Computed values

According to r2SCAN meta-GGA, Mn as a dilute alloying solute in ε-AuSn₂ (remark: it replaces Au) has a heat of solution ΔH_sol at the solubility limit of 0.92 eV, a solute misfit volume of -3.9 Å³ per solute atom and a solute magnetic moment of 3.5 μ_B.